Calculated properties

trigonal MnIr2 in P-3m1, (01-11)-oriented surface
functional: DFT (r2SCAN)
surface energy: 2.20 J m-2

rhombohedral Al3VO7 in R3
functional: DFT (r2SCAN)
volumetric mass density: 3.86 g/cm³
signed distance to the hull of all other phases (positive above): 109 meV atom⁻¹
E_coh per atom: 6.17 eV per atom

rhombohedral PdTiS2 in R3m
functional: r2SCAN+rVV10
magnetic moment per atom: 0.00 μ_B/atom

tetragonal NbAl in P4/mmm
functional: the learned potential PET-MAD, at its own relaxed structure and not DFT's
volume V after geometry optimisation with a machine-learned force field: 16.63 Å³ per atom
MLFF-predicted E_form after MLFF relaxation: -0.329 eV per atom
energy relative to competing phases from a machine-learning potential at its own optimized geometries: 66 meV atom⁻¹

Lu2NiO5 in Pnma
functional: r2SCAN+U
formation enthalpy: -2.64 eV per atom

trigonal PdHf2O6 in P321
functional: r2SCAN+rVV10
cell volume per atom: 11.7 Å³ per atom

rhombohedral V3AlBi in R3m
functional: r2SCAN+rVV10
remark: the magnetic order is undecided
magnetic moment per atom: 0.07 μ_B/atom

orthorhombic BeAlVO4 in Pnma
functional: r2SCAN+U
maximum magnetic moment on an individual atom: 1.56 μB
magnetization: 0.00 T
energy of the lowest non-ferromagnetic order relative to the ferromagnetic state: -2 meV per magnetic atom

hexagonal Fe3GeTe2 in P6_3/mmc
functional: r2SCAN with spin-orbit coupling, self-consistent
magnetic anisotropy energy density K calculated self-consistently with r²SCAN: 0.21 MJ/m³
E_MCA per magnetic atom (self-consistent r2SCAN+SOC): 0.050 meV

orthorhombic Sm2CrNiSi4 in Pmmn, (010)-oriented surface
functional: DFT (r2SCAN)
workfunction: 3.97 eV

Mn2AlO2F3 in P-1
functional: r2SCAN+U
cell volume per atom: 12.0 Å³ per atom

hexagonal Sc3BSe6 in P-6m2
functional: r2SCAN+rVV10
calculated VBM–CBM gap: 0.09 eV

tetragonal Co4Pt5Sb in P4/m, double counting: fixed, kelvin: 600
functional: r2SCAN+DMFT at 600 K with a fixed double counting
magnetic-ion contribution to the states at the poorer edge of the DMFT gap (0 if there is no gap or a wide band sets it): 0.00 %

hexagonal Co6PdPt in P-6m2, (10-11)-oriented surface
functional: DFT (r2SCAN)
surface energy: 2.32 J m-2

rhombohedral Nb4Si in R32, non-spin-polarized
functional: DFT (r2SCAN)
volumetric mass density: 7.85 g/cm³
E_coh per atom: 6.43 eV per atom
Fermi-level density of states: 0.882 per eV per atom
experiment: Nb4Si (hexagonal): density = 8.01 g/cm³ (theoretical density)

monoclinic CoFe3V2O10 in C2, transition: Néel
functional: HSE06 fit to orders
molecular-field Néel point (HSE06 fit to ordered spin states): 430 K
HSE06 Weiss constant from a fit to ordered spin states: -204 K
spin-wave bandwidth (HSE06, total-energy mapping): 68 meV
magnon velocity from HSE06 energy mapping: 15.2 km/s